Calculated properties

Task: estimate the r²SCAN result for the (100) surface of ScAsTe in P4/nmm, No. 129 (7.8 Å slab).
Answer: surface energy per unit area 0.7 J/m²

Task: estimate the r²SCAN result for the (001) surface of AgInBi in Immm (5.9 Å film).
Answer: surface energy per unit area 0.6 J/m²

Q: What does HSE give for Bi on the Sr site (Bi_Sr) in Sr2AsI in R-3m, No. 166 (1-in-14 replacement)?
A: The calculated widest band gap in the vicinity of the Fermi level is 1.358 eV, the calculated ε(lowest unoccupied) − ε(highest occupied) is 0.493 eV, the net magnetic moment of the simulation cell (spin only) is 1 μB and the largest on-site spin moment is 0.166 μB.

Task: estimate the r²SCAN result for Cs6Na2Pb7Sb in Cm (middle pair).
Answer: a 15.26 Å, b-axis lattice constant 21.70 Å, cell length c 9.564 Å and closest separation of the Sb atom pair 4.247 Å

Q: What does r²SCAN+SOC give for the (100) surface of zirconium monosulfide (ZrS) in P4/nmm, No. 129 (5.4 Å slab)?
A: The surface energy per unit area is 1.4 J/m².

Q: What does HSE give for Pb6S5 in C2/m, No. 12?
A: The calculated band-gap energy is 0.0 eV.

Q: What does GGA-PBEsol give for the (10-11) surface of CeTi2O6 in P-31m, No. 162 (13.0 Å slab)?
A: The surface energy per unit area is 0.7 J/m².

Q: What does HSE give for neutral antisite Al on the Sn sublattice (Al_Sn) in AlSnS2 in R-3m, No. 166 (28 atoms per supercell, pure elements as reference) (remark: doubtful: it includes the strain energy of another functional's geometry)?
A: The ΔEf is 0.1 eV.

Q: What does N12 give for the (001) surface of Sc3Zn4Al2 in C2/m, No. 12 (21.8 Å slab)?
A: The near-Fermi-level density of states (DOS, window half-width ≈ 0.2 eV) is 0.651 states/eV per atom.

Task: estimate the HSE result for Sb on the Te site (Sb_Te) (site 3 of 4) in Cd2ZnSeTe2 in P3m1, No. 156 (1-in-16 replacement).
Answer: calculated widest band gap in the vicinity of the Fermi level 0.532 eV and calculated ε(lowest unoccupied) − ε(highest occupied) 0.000 eV

Task: estimate the r²SCAN result for Ge on the Sb site (Ge_Sb) in Cu4InSb in F-43m, No. 216 (1-in-4 replacement).
Answer: a 7.124 Å, mean dopant-site bond length (CN = 16) 2.948 Å and volumetric strain based on volume per atom -1.329 %

Q: What does GGA-PBEsol give for Sr3RuC4 in C2/m, No. 12?
A: The formation energy per atom is 0.0 eV/atom.

Task: estimate the HSE result for a neutral vacancy on the Ag sublattice (V_Ag) (site 2 of 2) in Ba2Ag2Se3 in P-1, No. 2 (28-atom supercell).
Answer: calculated widest band gap in the vicinity of the Fermi level 2.144 eV and calculated ε(lowest unoccupied) − ε(highest occupied) 0.000 eV

Q: What does SevenNet-0 (machine-learned potential) give for CaSn2 in R-3m, No. 166?
A: The modulus of rigidity (Hill average) is 9.63 GPa, the Young's modulus (Voigt–Reuss–Hill average) is 26.01 GPa, the elastic constant C11 is 38.74 GPa, the elastic constant C12 is 20.88 GPa, the elastic constant C13 is 23.09 GPa and the elastic constant C33 is 53.68 GPa.

Task: estimate the GW (G₀W₀@PBEsol) result for a freestanding sheet of CaSn2S5 in Pmmn, No. 59 (layer count 2).
Answer: calculated Eg (direct) 2.842 eV

Task: estimate the GGA-PBEsol result for a (110)-cut slab of MgMnRhPt (thickness of about 9 Å, with substitution of the outermost Mg by Zn).
Answer: WF 4.8 eV

Task: estimate the rev-vdW-DF2 result for VW4Si10 in Fmmm, No. 69 (remark: doubtful: it includes the strain energy of another functional's geometry).
Answer: formation energy per atom -0.2 eV/atom

Task: estimate the GGA-PBEsol result for the (001) surface of KGaH2 in Cmcm, No. 63 (18.0 Å slab).
Answer: electron affinity χ 2.7 eV

Task: estimate the r²SCAN result for a neutral vacancy on the Ge sublattice (V_Ge) in Cu9Zn2Ge in P4/mmm, No. 123 (48 atoms per supercell, pure elements as reference).
Answer: ΔEf 0.9 eV

Q: What does r²SCAN+SOC give for Ba on the La site (Ba_La) (6-fold site) in La3Al4Si6 in P-3m1, No. 164 (1-in-12 replacement)?
A: The near-Fermi-level density of states (DOS, window half-width ≈ 0.4 eV) is 0.312 states/eV per atom.

Q: What does GGA-PBEsol give for Fe on the Co site (Fe_Co) in Sc3CoPd2 in P4/mmm, No. 123 (1-in-4 replacement)?
A: The near-Fermi-level density of states (DOS, window half-width ≈ 0.4 eV) is 0.661 states/eV per atom.

Q: What does GGA-PBEsol give for Ni on the Ga site (Ni_Ga) in TlSe-type InGaTe2 (1-in-8 replacement) (remark: doubtful: the moment doesn't fit the electron count, so bands are partly filled on this k-mesh)?
A: The net magnetic moment of the simulation cell (spin only) is 1.828 μB and the largest on-site spin moment is 0.799 μB.

Q: What does GGA-PBEsol give for Y2Ni8InSnAl4 in C2/m?
A: The theoretical density is 6.740 g/cm^3, the mean nearest-neighbor separation is 2.487 Å, the a is 17.14 Å, the lattice parameter β (conventional cell) is 97.73 °, the avg. distance from Sn to its 8 NNs is 2.637 Å and the avg. distance from In to its 8 NNs is 2.656 Å.

Task: estimate the r²SCAN+SOC result for Mg2Ag5Cu in Pbam, No. 55.
Answer: near-Fermi-level density of states (DOS, window half-width ≈ 0.4 eV) 0.276 states/eV per atom